Computed values

With HSE06 hybrid DFT, we obtain for orthorhombic calcium magnesium fluoride CaMgF4 (Cmc21) a calculated Eg of 9.07 eV.
With DFT (PBEsol), we obtain for orthorhombic lithium zirconium phosphide LiZr3P4 (Cmmm) a net magnetization of 0.00 μB/atom.
Calculations on tetragonal HoB2C2 (P4/mbm) with PBEsol, Reuss's bound at 300 K yield a PBEsol Reuss bulk modulus KR at 300 K of 160 GPa.
Calculations on rock-salt YbAs with DFT (PBEsol) yield a full-QHA αV/3 at 300 K (PBEsol) of 14.5 10⁻⁶/K and a fraction of the positive thermal expansion canceled by negative-Grüneisen modes at 300 K (PBEsol) of 0.0 %.